When monoclinic C13H7F6N5 (C2/c) is calculated with r2SCAN+rVV10 shifted to the HSE06 gap, the long-wavelength refractive index is 1.74, the optical permittivity ε_opt is 3.03, the n(589 nm) is 1.79, the Δn(λ → ∞) is 0.450, the birefringence at 589 nm is 0.519 and the Abbe number (ν_d) is 18.